DFT results

Calculations on trigonal Mn₂W₇ (P3̄m1) with PET-OMat-S (machine-learned potential) yield a lowest optical phonon at the zone centre (negative if imaginary) of 87.07 cm⁻¹.